First-principles data

Calculations on an F atom (bonded to S, and to Hf of the surface) of intact adsorbed SF6 on clean monoclinic HfO$_{2}$(001) slab (adsorbate coverage of 0.95 per nm²) with HSE06 ΔSCF on r²SCAN+rVV10 geometries (remark: not checked against measurements; the surface is metastable, as it has a lower form) yield a core-level F 1s binding-energy shift (relative to F bonded to S in gaseous SF6) of -0.55 eV.